DFT results

compound	space group	method	result
Sc3TiCu4	P4/mmm	r²SCAN	Ti–Cu nearest-neighbor distance 2.66 Å; Sc–Cu nearest-neighbor distance 2.78 Å
Ag5Au4Sb	P-1, #2	r²SCAN	Ag–Au nearest-neighbor distance 2.88 Å; minimum Ag–Ag interatomic distance 2.92 Å; Au–Sb nearest-neighbor distance 2.95 Å